We ran LAK on r2SCAN geometries on AlAs (F-43m) at a substitutional S doping level of 6.8×10²⁰ cm⁻³ (As-site dopant fraction x = 3.12%) (periodic neutral impurities, r2SCAN lattice of the undoped host, spin-orbit coupling neglected) (remark: not checked against measurements) and found that its Fermi level position above the CBM is 0.292 eV. When K on Au's site in Au (Fm-3m) is calculated with optB86b-vdW on r2SCAN geometries (remark: not checked against measurements), the E_sol(K) vs. bulk K is 0.57 eV. When an O atom (in C5O5W; bonded to C; one of 2 alike) of reacted W(CO)6 (split into C5O5W (on Ta) and CO (on Ta)) on clean Ta(110) surface (θ = 0.81 nm⁻²) is calculated with RPBE ΔSCF on r2SCAN+rVV10 geometries (remark: its lab check passed, but had no case like this; other products may be lower; a charge-transfer final state, so the main line may lie higher), the O 1s core-level binding energy relative to E_F (calibrated against one experimental peak) is 532.17 eV. We ran HSE06 on r2SCAN geometries on an O atom (bonded to 1 Ga and 2 Zn; 3.37 Å from the defect) at an O vacancy (charge +2; the missing O was bonded to 1 In and 3 Zn; nearest metals Zn at 2.2 Å, In at 2.3 Å, Zn at 2.3 Å, Zn at 2.9 Å and Zn at 3.7 Å) in amorphous In-Ga-Zn oxide (In:Ga:Zn = 5:1:6) (remark: such values missed their lab check; a learned potential made the glass; includes a lasting rearrangement of the glass) and found that its ¹⁷O quadrupole coupling C_Q (eQV_zz/h) is 5.17 MHz.